Simulation summary

When MoSeS [P-3m1] is calculated with r2SCAN+rVV10, the rms displacement of Mo along c at 298 K is 0.083 angstrom, the rms thermal displacement of Mo atoms normal to the c axis at 298 K is 0.061 angstrom, the rms displacement of Se along c at 298 K is 0.086 angstrom, the rms thermal displacement of Se atoms normal to the c axis at 298 K is 0.074 angstrom, the rms displacement of S along c at 298 K is 0.086 angstrom and the rms thermal displacement of S atoms normal to the c axis at 298 K is 0.075 angstrom.